Computed values

| Crystal | Symmetry | System | Functional | Remark | Result |
|---|---|---|---|---|---|
| pristine TiN(100) | - | ordered monolayer of the phosphonic acid C10H6F17O3P (R-PO(OH)2 → RPO3H* + ½ H2, R = 1H,1H,2H,2H-perfluorodecyl), 2.8 × 10¹⁴ molecules/cm², 1 per cell | optB88-vdW on rev-vdW-DF2 geometries | not checked against measurements; noisy by about 0.05 eV | substrate workfunction (WF) before SAM deposition 3.19 eV |
| MgAl2O4 spinel | Fd-3m | N on O's site | DD-RSH-CAM | the host's gap may be too wide; this method missed its lab check | (+2/+1) level relative to the valence band maximum 2.76 eV; (+2/+1) level's depth below the conduction band minimum 6.48 eV; (+1/0) level relative to the valence band maximum 3.17 eV; (+1/0) level's depth below the conduction band minimum 6.06 eV; (0/−1) level relative to the valence band maximum 4.27 eV; (0/−1) level's depth below the conduction band minimum 4.96 eV |